First-principles data

When an O atom (neighbours Ga at 1.84 Å (which has 4 O), Zn at 1.99 Å (4 O), Zn at 2.04 Å (4 O); 1.84 Å from the defect) at an O vacancy holding one H (charge +1; as H on metal; the missing O was bonded to 1 In and 2 Zn; nearest metals Zn at 1.8 Å, In at 2.2 Å, Zn at 2.3 Å, In at 2.8 Å and Ga at 3.1 Å) in amorphous InGaZnO4 (cooled at 270 K/ps) is calculated with LAK ΔSCF on r²SCAN geometries (remark: not checked against measurements; a learned potential made the glass; includes a lasting rearrangement of the glass; without the cell's charged background, about 0.2 eV higher per unit of positive charge), the O 1s core-level binding energy shift relative to the O average in the defect-free film is 0.04 eV.
When the etch step (*O)2ZrF2 + HCl(g) → (*O)ZrClF2···*OH (HCl adding across the Zr-O back bond; once the site has reacted with 1 HF; Zr in place of the reacting Si atom; the site also has a dative bond to *OH) on α-cristobalite SiO2(101) with 4.9 single silanols per nm² (1.63 nm² cell) is calculated with HSE06-D3(BJ)//r²SCAN+rVV10, the calculated band gap of the thin slab before the reaction step, including surface states is 7.48 eV, the pre-reaction highest occupied energy level of the slab with respect to vacuum is -9.23 eV, the position of the slab's lowest empty level prior to reaction, with the vacuum level set to zero is -1.74 eV, the calculated gap between the highest occupied and lowest unoccupied levels of the thin slab at the TS, including surface states is 7.02 eV and the calculated gap between the highest occupied and lowest unoccupied levels of the thin slab with adsorbed products, including surface states is 6.54 eV.